Calculated properties

formula & symmetry & system & method & remark & result & experiment \\
\hline
cubic perovskite caesium cadmium fluoride & Pm$\bar{3}$m & at the lattice parameters of CsHgF$_3$ & DFT-PBEsol & - & avg. NN distance r$_{NN}$ 2.479 Å; average distance from the Cd site to its 6 nearest neighbors 2.290 Å & - \\
InB$_7$N$_8$ & Amm2 & - & PET-MAD-S 1.6 (machine-learned potential) & doubtful: it includes the strain energy of another functional's geometry & formation enthalpy -0.9 eV atom⁻¹ & - \\
zinc-blende cadmium(II) telluride & - & ε = +2.4% along [110], all other strain components zero & revPBE & - & conduction-band effective mass 0.06 m₀ & unstrained CdTe (zincblende, F-43m): electron mass 0.11 m_e (300 K) \\
NbTa$_2$C$_2$Si & I4mm & - & DFT (r2SCAN) & - & density of states within about 0.2 eV of the Fermi energy 0.227 states/eV per atom & - \\
SnZnO$_2$ & P4mm & - & DFT (LDA) & - & cell volume per atom 16 Å³ per atom & - \\
ordered W$_{0.5}$Mo$_{0.5}$Te$_2$ & P2$_1$/m & uniaxial strain ∥ [010]: -2.4% & r2SCAN+D3(BJ) & - & maximum distance from Mo to its first-shell neighbors 2.869 Å; mean transverse strain ε$_{trans}$ 0.962 % & - \\
ordered Ge$_{0.5}$Si$_{2.5}$N$_4$ & Pm & - & optB88-vdW & - & calculated smallest valence-to-conduction band gap at the same k-point 4.279 eV & - \\
PbFCl-type calcium hydride bromide & - & +2% biaxial strain parallel to (001), zero out-of-plane strain & DFT-PBEsol & - & calculated smallest valence-to-conduction band gap at the same k-point 3.737 eV & - \\